compound, symmetry, theory, formation energy [eV per atom]
TaY₂N₃, C2/m, r²SCAN, -1.67
In₂MgGeO₆, R3, r²SCAN, -2.04